Formula & Symmetry & Method & Result \\
\hline
B$_2$NAs & P$\bar{6}$m2 & GW (G0W0 from PBE) & calculated band gap 0.59 eV \\
L10 MnGa & - & PBE & lattice constant a 2.718 Å; lattice constant c 3.649 Å; density 7.677 g/cm³; mean distance to the nearest neighbour 2.650 Å; shortest distance from Ga to its first shell of neighbours 2.650 Å; longest distance from Ga to its first shell of neighbours 2.718 Å \\